Simulation summary

Calculations on a surface Mo atom (bonded to 2 O and 10 Mo, and to C of the adsorbate; 1.0 Å below the adsorbate-free surface's top heavy atom) beside reacted AlEt3 (split into C4H10Al (on O) and C2H5 (on Mo)) on Mo(110), with half a layer of O in threefold hollows (2×1) (coverage 0.89 per nm²) with RPBE ΔSCF on r2SCAN+rVV10 geometries (remark: its lab check passed, but had no case like this; other products may be lower) yield a Mo 3d5/2 binding energy (referenced to the Fermi level, calibrated to one measured line) of 228.33 eV and a Mo 3d5/2 relative binding energy (substrate line set to zero) of 0.43 eV.